DFT results

low-cristobalite SiO2(101) carrying 4.9 surface-bound OCH3 species per nm², reaction RuO4 → RuO4* (with its Ru=O added across a bond of the surface's Si, which opens), simulation cell cross-section 1.63 nm² by r2SCAN+rVV10 → atoms-in-molecules (AIM) charge of the reacting Si atom at the transition state 3.34 e, atoms-in-molecules (AIM) charge of the reacting Ru atom at the transition state 2.44 e